{"formula": "gas-phase reaction HfCl4 + SiF(OH)(OSiH3)2 → Hf(OSiF(OSiH3)2)Cl3 + HCl", "case": "second reactant: a molecular model of a silanol beside a fluoride; surface modeled: silica", "xc": "r2SCAN-D4//ωB97X-D3(BJ)", "remark": "not checked against measurements", "298 K reaction enthalpy [kJ mol⁻¹]": -6.4}
{"formula": "gas-phase reaction TeH(NMe2) → TeH2 + MeN=CH2", "xc": "PBE0-D3(BJ)", "remark": "not checked against measurements", "ΔH_298K for the reaction [kJ mol⁻¹]": 49.8, "entropy change of the reaction at 298 K and 1 bar [J/(mol K)]": 158}
{"formula": "gas-phase reaction RuO4 + Si(OOH)(OSiH3)3 → RuO3(OOSi(OSiH3)3)(OH)", "case": "second reactant: a molecular model of a hydroperoxide; surface modeled: silica", "xc": "ωB97M-V//ωB97X-D3(BJ)", "remark": "not checked against measurements; a species has a lower, rearranged form", "298 K reaction enthalpy [kJ mol⁻¹]": 74.1, "Gibbs free energy of the products relative to the reactants at 100 °C and 1 bar [kJ mol⁻¹]": 145.1, "Gibbs free energy of the products relative to the reactants at 200 °C and 1 bar [kJ mol⁻¹]": 164.7, "Gibbs free energy of the products relative to the reactants at 300 °C and 1 bar [kJ mol⁻¹]": 184.2, "Gibbs free energy of the products relative to the reactants at 400 °C and 1 bar [kJ mol⁻¹]": 203.5}
{"formula": "the gas-phase abstraction Ir(MeCp)(chd) + OH → Ir(cyclo[C(CH2)CHCHCHCH])(chd) + H2O", "case": "chd: 1,3-cyclohexadiene", "xc": "ωB97M-V//ωB97X-D3(BJ)", "remark": "this method missed its lab check on transition metals' reaction enthalpies", "298 K reaction enthalpy [kJ mol⁻¹]": -100.4, "Gibbs free energy of the products relative to the reactants at 100 °C and 1 bar [kJ mol⁻¹]": -102.9, "Gibbs free energy of the products relative to the reactants at 200 °C and 1 bar [kJ mol⁻¹]": -103.6, "Gibbs free energy of the products relative to the reactants at 300 °C and 1 bar [kJ mol⁻¹]": -104.5, "Gibbs free energy of the products relative to the reactants at 400 °C and 1 bar [kJ mol⁻¹]": -105.4}
{"formula": "the gas-phase reaction AlHBr2 → AlBr + HBr", "xc": "PBE0-D3(BJ)", "remark": "the same calculation in ωB97M-V missed its lab check", "ΔH_298K of reaction [kJ mol⁻¹]": 212.0, "ΔrS(298 K, 1 bar) [J/(mol K)]": 127}
{"formula": "gas-phase reaction MoCl5 → MoCl4 + Cl", "xc": "RPBE//PBE0-D3(BJ)", "ΔH_298K of reaction [kJ mol⁻¹]": 185.3}
{"formula": "the gas-phase reaction Si(nPr)Cl3 + H2O → Si(nPr)Cl2(OH) + HCl", "xc": "ωB97M-V//PBE0-D3(BJ)", "ΔH_298K for the reaction [kJ mol⁻¹]": -15.7, "ΔGr at 298 K and 1 bar [kJ mol⁻¹]": -15, "ΔGr at 500 K and 1 bar [kJ mol⁻¹]": -14, "ΔGr at 700 K and 1 bar [kJ mol⁻¹]": -14}
{"formula": "the gas-phase protolysis Ir(MeCp)(cod) + HCl → Ir(cod)Cl + MeCpH", "case": "MeCpH: 1-methylcyclopentadiene, cod: 1,5-cyclooctadiene", "xc": "PW6B95-D3(BJ)//ωB97X-D3(BJ)", "remark": "the same calculation in ωB97M-V missed its lab check on transition metals' reaction enthalpies", "298 K reaction enthalpy [kJ mol⁻¹]": 101.6}